Computed values

Formula	Case	Method	Remark	E$_{IS}$ − [E(neutral passivated site) + E(H$_2$S, gas)] [eV]
SiO$_2$ on Si(001)	Si dangling bond (backed by three Si, a model of the Pb1 centre) near the interface, 0.6 Å into the Si from interface 2, total charge 0, reaction: Si-H + H2S → Si-SH + H2	DFT-HSE06	one path at one site in one model; the reactants have a lower arrangement; not checked against measurements	1.22